{"compound": "amorphous multicomponent oxide with In, Ga and Zn cations in a mole ratio of 2:3:1", "system": "O atom (bonded to 1 In and 2 Ga; to 3 Ga without the defect; 2.75 Å from the defect) at an O vacancy holding one H (charge +1; as H on metal; the missing O was bonded to 1 In and 2 Ga; nearest metals Ga at 1.8 Å, In at 1.9 Å, Ga at 2.8 Å, Ga at 3.3 Å and Ga at 3.4 Å)", "method": "DFT (r2SCAN)", "remark": "such values missed their lab check; a learned potential made the glass", "nuclear quadrupole coupling constant C_Q of ¹⁷O [MHz]": 5.19, "asymmetry parameter η of the electric field gradient tensor": 0.39}
{"compound": "non-crystalline In-Zn oxide of metal composition In:Zn = 5:1", "system": "O atom (neighbours In at 2.22 Å (which has 6 O), In at 2.22 Å (5 O), In at 2.25 Å (6 O), In at 2.29 Å (5 O); 2.43 Å from the defect) at an O vacancy (charge +2; the missing O was bonded to 3 In; nearest metals In at 2.3 Å, In at 2.4 Å, In at 2.4 Å, In at 3.2 Å and In at 3.5 Å)", "method": "DFT (r2SCAN)", "remark": "such values missed their lab check; a learned potential made the glass", "nuclear quadrupole coupling constant C_Q of ¹⁷O [MHz]": -2.71, "asymmetry parameter η of the electric field gradient tensor": 0.64}
{"compound": "amorphous multicomponent oxide with In, Ga and Zn cations in a mole ratio of 1:1:2", "system": "O atom (bonded to 2 Ga and 2 Zn; 3.60 Å from the defect) at an O vacancy holding one H (charge +1; as H on metal; the missing O was bonded to 1 In and 2 Zn; nearest metals Zn at 1.9 Å, Zn at 1.9 Å, In at 2.8 Å, Ga at 3.2 Å and Ga at 3.4 Å)", "method": "LAK on r2SCAN geometries", "remark": "such values missed their lab check; a learned potential made the glass", "nuclear quadrupole coupling constant C_Q of ¹⁷O [MHz]": -1.33}
{"compound": "non-crystalline In-Ga oxide of metal composition In:Ga = 2:1", "system": "O atom (bonded to 1 In and 2 Ga; 3.01 Å from the defect) at interstitial H (charge +1; as a hydroxyl; nearest metals In at 2.5 Å, In at 2.6 Å, Ga at 2.6 Å, In at 3.0 Å and In at 3.3 Å)", "method": "DFT (r2SCAN)", "remark": "such values missed their lab check; a learned potential made the glass", "nuclear quadrupole coupling constant C_Q of ¹⁷O [MHz]": 4.96, "asymmetry parameter η of the electric field gradient tensor": 0.46}
{"compound": "amorphous InGaZnO4 cooled from the melt at 3 K/ps", "system": "O atom (bonded to 2 Ga and 1 Zn; 2.46 Å from the defect) at interstitial H (charge -1; as H on metal; nearest metals Zn at 1.6 Å, Ga at 1.7 Å, Zn at 3.0 Å, Ga at 3.2 Å and In at 3.3 Å)", "method": "LAK on r2SCAN geometries", "remark": "such values missed their lab check; a learned potential made the glass; usually not the lowest form at this charge", "nuclear quadrupole coupling constant C_Q of ¹⁷O [MHz]": -4.15}
{"compound": "non-crystalline In-Zn oxide of metal composition In:Zn = 1:2", "system": "O atom (bonded to 2 In and 2 Zn; 3.31 Å from the defect) at an O vacancy (charge +2; the missing O was bonded to 1 In and 3 Zn; nearest metals Zn at 1.6 Å, Zn at 2.2 Å, Zn at 2.2 Å, In at 3.2 Å and In at 3.3 Å)", "method": "LAK on r2SCAN geometries", "remark": "such values missed their lab check; a learned potential made the glass; includes a lasting rearrangement of the glass", "nuclear quadrupole coupling constant C_Q of ¹⁷O [MHz]": 2.17}
{"compound": "amorphous In-Ga-Zn oxide (In:Ga:Zn = 3:1:1)", "system": "O atom (bonded to 2 In and 1 Ga at 1.86 to 2.18 Å) (the higher in coupling of 2 such), defect-free, quenched sample 5", "method": "r2SCAN with semicore states", "remark": "such values missed their lab check; a learned potential made the glass", "nuclear quadrupole coupling constant C_Q of ¹⁷O [MHz]": 4.97}
{"compound": "amorphous Ga-Zn oxide (Ga:Zn = 1:2)", "system": "O atom (bonded to 2 Ga and 1 Zn; to 2 Ga and 2 Zn without the defect; 3.88 Å from the defect) at an O vacancy (charge 0; the missing O was bonded to 4 Zn; nearest metals Zn at 1.5 Å, Zn at 1.6 Å, Zn at 1.9 Å, Zn at 2.2 Å and Zn at 3.1 Å)", "method": "DFT (r2SCAN)", "remark": "such values missed their lab check; a learned potential made the glass", "nuclear quadrupole coupling constant C_Q of ¹⁷O [MHz]": -3.94, "asymmetry parameter η of the electric field gradient tensor": 0.78}
{"compound": "amorphous Ga2O3", "system": "O atom (bonded to 3 Ga; 1.99 Å from the defect) at interstitial H (charge -1; as a hydroxyl; nearest metals Ga at 2.4 Å, Ga at 2.5 Å, Ga at 2.7 Å, Ga at 2.9 Å and Ga at 3.2 Å)", "method": "HSE06 on r2SCAN geometries", "remark": "such values missed their lab check; a learned potential made the glass; metals trap two of the electrons; includes a lasting rearrangement of the glass; the sign means little, as η is near 1", "nuclear quadrupole coupling constant C_Q of ¹⁷O [MHz]": -4.33}
{"compound": "non-crystalline In-Ga oxide of metal composition In:Ga = 1:5", "system": "O atom (bonded to 3 Ga at 1.87 to 1.91 Å), defect-free, quenched sample 3", "method": "LAK on r2SCAN geometries", "remark": "such values missed their lab check; a learned potential made the glass", "nuclear quadrupole coupling constant C_Q of ¹⁷O [MHz]": 5.69}
{"compound": "non-crystalline Ga-Zn oxide of metal composition Ga:Zn = 5:1", "system": "O atom (bonded to 3 Ga and 1 Zn; 3.04 Å from the defect) at an O vacancy holding one H (charge -1; as H on metal; the missing O was bonded to 3 Ga and 1 Zn; nearest metals Ga at 1.6 Å, Ga at 1.7 Å, Ga at 2.3 Å, Zn at 2.6 Å and Ga at 3.4 Å)", "method": "HSE06 on r2SCAN geometries", "remark": "such values missed their lab check; a learned potential made the glass; metals trap two of the electrons", "nuclear quadrupole coupling constant C_Q of ¹⁷O [MHz]": 2.67}
{"compound": "amorphous In-Zn oxide (In:Zn = 1:5)", "system": "O atom (neighbours Zn at 2.07 Å (which has 3 O), Zn at 2.11 Å (5 O), Zn at 2.11 Å (4 O), Zn at 2.14 Å (4 O), In at 2.24 Å (6 O); 2.58 Å from the defect) at an O vacancy (charge 0; the missing O was bonded to 4 Zn; nearest metals Zn at 1.7 Å, Zn at 1.7 Å, Zn at 1.8 Å, Zn at 2.4 Å and Zn at 3.2 Å)", "method": "DFT (r2SCAN)", "remark": "such values missed their lab check; a learned potential made the glass", "nuclear quadrupole coupling constant C_Q of ¹⁷O [MHz]": -1.75, "asymmetry parameter η of the electric field gradient tensor": 0.70}
{"compound": "amorphous multicomponent oxide with In, Ga and Zn cations in a mole ratio of 10:1:1", "system": "O atom (bonded to 3 In; 1.73 Å from the defect) at interstitial H (charge -1; as a hydroxyl; nearest metals In at 2.7 Å, In at 2.8 Å, In at 2.8 Å, In at 3.0 Å and In at 3.0 Å)", "method": "DFT (r2SCAN)", "remark": "such values missed their lab check; a learned potential made the glass; metals trap two of the electrons, and in HSE06 such forms are almost never as stable as charge +1; includes a lasting rearrangement of the glass", "nuclear quadrupole coupling constant C_Q of ¹⁷O [MHz]": 3.20, "asymmetry parameter η of the electric field gradient tensor": 0.25}
{"compound": "amorphous In-Ga oxide (In:Ga = 1:2)", "system": "O atom (bonded to 4 In; to 3 In without the defect; 3.28 Å from the defect) at an O vacancy (charge +2; the missing O was bonded to 2 In and 1 Ga; nearest metals Ga at 2.2 Å, In at 2.5 Å, Ga at 2.5 Å, In at 2.9 Å and In at 3.5 Å)", "method": "HSE06 on r2SCAN geometries", "remark": "such values missed their lab check; a learned potential made the glass", "nuclear quadrupole coupling constant C_Q of ¹⁷O [MHz]": -3.60}
{"compound": "amorphous In-Zn oxide (In:Zn = 1:1)", "system": "O atom (bonded to 3 In and 1 Zn; 3.94 Å from the defect) at interstitial H (charge -1; as H on metal; nearest metals Zn at 1.7 Å, Zn at 1.8 Å, Zn at 2.8 Å, Zn at 3.1 Å and In at 3.5 Å)", "method": "DFT (r2SCAN)", "remark": "such values missed their lab check; a learned potential made the glass; usually not the lowest form at this charge", "nuclear quadrupole coupling constant C_Q of ¹⁷O [MHz]": 2.49, "asymmetry parameter η of the electric field gradient tensor": 0.19}
{"compound": "non-crystalline In-Zn oxide of metal composition In:Zn = 2:1", "system": "O atom (bonded to 2 In and 1 Zn; 3.30 Å from the defect) at an O vacancy holding one H (charge -1; as H on metal; the missing O was bonded to 3 In and 1 Zn; nearest metals In at 1.8 Å, In at 2.3 Å, Zn at 2.7 Å, In at 3.7 Å and In at 3.8 Å)", "method": "LAK on r2SCAN geometries", "remark": "such values missed their lab check; a learned potential made the glass; it may ionize in a larger cell; metals trap two of the electrons, and in HSE06 such forms are almost never as stable as charge +1", "nuclear quadrupole coupling constant C_Q of ¹⁷O [MHz]": 3.85}
{"compound": "non-crystalline Ga-Zn oxide of metal composition Ga:Zn = 2:1", "system": "O atom (bonded to 3 Ga; 2.85 Å from the defect) at an O vacancy (charge 0; the missing O was bonded to 2 Ga and 1 Zn; nearest metals Ga at 1.4 Å, Ga at 1.7 Å, Zn at 2.3 Å, Ga at 3.1 Å and Ga at 3.1 Å)", "method": "LAK on r2SCAN geometries", "remark": "such values missed their lab check; a learned potential made the glass", "nuclear quadrupole coupling constant C_Q of ¹⁷O [MHz]": 5.76}
{"compound": "non-crystalline In-Ga oxide of metal composition In:Ga = 1:1", "system": "O atom (bonded to 3 In and 1 Ga; 3.09 Å from the defect) at interstitial H (charge -1; as a hydroxyl; nearest metals Ga at 2.5 Å, In at 2.5 Å, In at 2.7 Å, In at 2.7 Å and In at 2.8 Å)", "method": "DFT (r2SCAN)", "remark": "such values missed their lab check; a learned potential made the glass; it may ionize in a larger cell; metals trap two of the electrons, and in HSE06 such forms are almost never as stable as charge +1; includes a lasting rearrangement of the glass", "nuclear quadrupole coupling constant C_Q of ¹⁷O [MHz]": 3.45, "asymmetry parameter η of the electric field gradient tensor": 0.39}
{"compound": "non-crystalline Ga-Zn oxide of metal composition Ga:Zn = 1:1", "system": "O atom (bonded to 3 Ga; 3.64 Å from the defect) at interstitial H (charge -1; as H on metal; nearest metals Zn at 1.6 Å, Zn at 2.0 Å, Zn at 3.2 Å, Ga at 3.2 Å and Zn at 3.5 Å)", "method": "HSE06 on r2SCAN geometries", "remark": "such values missed their lab check; a learned potential made the glass; usually not the lowest form at this charge", "nuclear quadrupole coupling constant C_Q of ¹⁷O [MHz]": 5.83}
{"compound": "amorphous multicomponent oxide with In, Ga and Zn cations in a mole ratio of 3:2:1", "system": "O atom (bonded to 1 In, 1 Ga and 1 Zn; 3.06 Å from the defect) at an O vacancy (charge +2; the missing O was bonded to 1 In, 1 Ga and 1 Zn; nearest metals In at 2.2 Å, Ga at 2.5 Å, Zn at 2.7 Å, Zn at 2.7 Å and In at 3.5 Å)", "method": "HSE06 on r2SCAN geometries", "remark": "such values missed their lab check; a learned potential made the glass", "nuclear quadrupole coupling constant C_Q of ¹⁷O [MHz]": 5.92}
{"compound": "non-crystalline In-Ga oxide of metal composition In:Ga = 3:1", "system": "O atom (bonded to 2 In and 1 Ga at 1.91 to 2.10 Å), defect-free, quenched sample 5", "method": "r2SCAN with semicore states", "remark": "such values missed their lab check; a learned potential made the glass", "nuclear quadrupole coupling constant C_Q of ¹⁷O [MHz]": 4.55}
{"compound": "amorphous Ga-Zn oxide (Ga:Zn = 1:5)", "system": "O atom (bonded to 1 Ga and 2 Zn; 3.10 Å from the defect) at an O vacancy holding two H (charge 0; as two H on metals; the missing O was bonded to 1 Ga and 3 Zn; nearest metals Ga at 1.8 Å, Zn at 2.0 Å, Zn at 2.7 Å, Zn at 2.8 Å and Zn at 3.1 Å)", "method": "DFT (r2SCAN)", "remark": "such values missed their lab check; a learned potential made the glass", "nuclear quadrupole coupling constant C_Q of ¹⁷O [MHz]": 3.57, "asymmetry parameter η of the electric field gradient tensor": 0.51}
{"compound": "amorphous multicomponent oxide with In, Ga and Zn cations in a mole ratio of 5:1:6", "system": "O atom (bonded to 1 In and 3 Zn at 1.92 to 2.18 Å), defect-free, quenched sample 6", "method": "LAK on r2SCAN geometries", "remark": "such values missed their lab check; a learned potential made the glass", "nuclear quadrupole coupling constant C_Q of ¹⁷O [MHz]": -1.58}
{"compound": "amorphous In-Ga-Zn oxide (In:Ga:Zn = 1:4:1)", "system": "O atom (bonded to 2 Ga and 1 Zn; 3.31 Å from the defect) at an O vacancy holding two H (charge +2; as one H on metal and a hydroxyl; the missing O was bonded to 3 Ga; nearest metals Ga at 1.5 Å, Zn at 2.9 Å, Ga at 3.0 Å, Ga at 3.0 Å and Ga at 3.0 Å)", "method": "LAK on r2SCAN geometries", "remark": "such values missed their lab check; a learned potential made the glass; includes a lasting rearrangement of the glass", "nuclear quadrupole coupling constant C_Q of ¹⁷O [MHz]": 5.08}
{"compound": "amorphous In-Ga-Zn oxide (In:Ga:Zn = 1:1:4)", "system": "O atom (bonded to 1 Ga and 2 Zn; 2.91 Å from the defect) at an O vacancy with one H 2.9 Å away (charge -1; as H on metal; the missing O was bonded to 4 Zn; the metals nearest to the vacant site are Zn at 1.1 Å, Zn at 1.6 Å, Zn at 2.2 Å, Zn at 3.2 Å and Zn at 3.3 Å)", "method": "DFT (r2SCAN)", "remark": "such values missed their lab check; a learned potential made the glass; metals trap two of the electrons, and in HSE06 such forms are almost never as stable as charge +1; includes a lasting rearrangement of the glass", "nuclear quadrupole coupling constant C_Q of ¹⁷O [MHz]": -4.77, "asymmetry parameter η of the electric field gradient tensor": 0.34}
{"compound": "amorphous multicomponent oxide with In, Ga and Zn cations in a mole ratio of 1:3:2", "system": "O atom (bonded to 1 In, 1 Ga and 2 Zn; 2.97 Å from the defect) at interstitial H (charge +1; as a hydroxyl; nearest metals Zn at 2.3 Å, In at 2.6 Å, Ga at 2.8 Å, Zn at 2.9 Å and Ga at 2.9 Å)", "method": "HSE06 on r2SCAN geometries", "remark": "such values missed their lab check; a learned potential made the glass; includes a lasting rearrangement of the glass", "nuclear quadrupole coupling constant C_Q of ¹⁷O [MHz]": 3.22}